Calculated properties

rVV10 run on In2Al5GaTe4S4 [Cm] finished: mixing enthalpy with respect to P3m1 InGa3Te2S2 and P3m1 InAl3Te2S2 = 2.582 meV per atom